At the PBEsol level, the (10-11) surface of Co2Pd3 in R-3m (9.2 Å film) shows an average DOS within approximately ±0.2 eV of the Fermi level of 1.324 states/eV per atom, an electron spin polarization in an energy window around E_F of -45.61 % and a max. atomic spin moment m_s of 1.984 μ_B.

At the r2SCAN level, the (001) surface of Pt6Pd5Ga in Immm (17.5 Å film) shows an average DOS within approximately ±0.2 eV of the Fermi level of 1.277 states/eV per atom.

At the r²SCAN+SOC level, SrRh₂Ga₂ in P4/nmm, #129 shows an average DOS within approximately ±0.2 eV of the Fermi level of 0.403 states/eV per atom.

According to r2SCAN, a MnFe₆Al₅(010) slab in Cmmm, #65 (6.0 Å film) has an average DOS within approximately ±0.2 eV of the Fermi level of 0.663 states/eV per atom, an electron spin polarization in an energy window around E_F of -23.06 % and a max. atomic spin moment m_s of 2.999 μ_B.

At the r²SCAN-L level, TbPtSb in F4̄3m, #216 shows an average DOS within approximately ±0.2 eV of the Fermi level of 1.740 states/eV per atom, an avg. Fermi velocity v_F of 0.374 10⁵ m/s, an electron spin polarization in an energy window around E_F of -95.93 % and a max. atomic spin moment m_s of 5.713 μ_B.

According to optPBE-vdW, Ti3Se4 in C2/m has an average DOS within approximately ±0.2 eV of the Fermi level of 0.944 states/eV per atom.

At the r2SCAN level, Ti₂InN in R3m, #160 shows an average DOS within approximately ±0.2 eV of the Fermi level of 0.533 states/eV per atom and an avg. Fermi velocity v_F of 3.009 10⁵ m/s.

According to r2SCAN, Ba₂In₂Bi₂P in C2/m, #12 has an average DOS within approximately ±0.2 eV of the Fermi level of 0.257 states/eV per atom.

At the PBEsol level, a BaNiSb(001) slab in P2₁3, #198 (3.4 Å film) (remark: doubtful) shows an average DOS within approximately ±0.2 eV of the Fermi level of 0.962 states/eV per atom.

According to r²SCAN+rVV10, a two-dimensional (2D) nanosheet of Ni₂PTe₂ in P6₃/mmc, #194 (2 layers) has an average DOS within approximately ±0.2 eV of the Fermi level of 0.494 states/eV per atom.

At the LDA level, Y₃Cu₂ in Cmmm, #65 shows an average DOS within approximately ±0.2 eV of the Fermi level of 1.063 states/eV per atom.

At the HSE06 level, a (112̄0)-oriented film of BaAuSn (about 12 Å thick, with Si for the outermost Sn) shows an average DOS within approximately ±0.2 eV of the Fermi level of 0.511 states/eV per atom.